DFT results

* MgSiO3 (amorphous), reaction Mg-O + H2O → Mg-OH + H-O of one molecule with one Mg-O bond, at one 1.97 Å bond picked for a low transition state and for a low product, with the attacked Mg bonded to 4 O, and the leaving O to 1 Si and 2 Mg at angles of 91° and 141° to the bond: r2SCAN+rVV10 (remark: not checked against measurements; a learned potential made the glass; other bonds change too; the search is unsure in glasses with a metal) ΔE(free molecule + empty glass → pre-reaction complex) -1.58 eV
* GeO2 (amorphous), reaction Ge-O + HF → Ge-F + H-O of one molecule with one Ge-O bond, at one 1.76 Å bond picked as typical, with the attacked Ge bonded to O at 1.74, O at 1.76, O at 1.76 and O at 1.77 Å, and the leaving O to 2 Ge at an angle of 126° to the bond: PBE0-D3(BJ) on r2SCAN+rVV10 geometries (remark: not checked against measurements; a learned potential made the glass) ΔE(free molecule + empty glass → pre-reaction complex) -0.32 eV
* amorphous carbon-doped silicon oxide (SiCOH) with a methyl/Si molar ratio of two thirds (represented by Si27C18O45H54), reaction Si-O + H2O → Si-OH + H-O of one molecule with one Si-O bond, one site chosen for a low-lying TS, d(Si–O) = 1.63 Å, ∠Si–O–Si = 126°, 4 O on the attacked Si, 2 Si on the leaving O: r2SCAN+rVV10 (remark: not checked against measurements; the glass is a bond-switching model) ΔE(free molecule + empty glass → pre-reaction complex) -0.48 eV
* hydrogenated a-SiCN containing 39 atom % H (Si36N22C28H54 supercell), reaction Si-CH3 + NH3 → Si-NH2 + CH4 of one molecule with one Si-CH3 bond, one bond selected for low ETS, r = 1.86 Å, θ(Si–C–X) = 110°/111°/112°, nearest neighbors of attacked Si: 2 N and 2 C, of leaving C: 3 H and 1 Si: r2SCAN on r2SCAN+rVV10 geometries (remark: not checked against measurements; the glass is a bond-switching model) ΔE(free molecule + empty glass → pre-reaction complex) -0.17 eV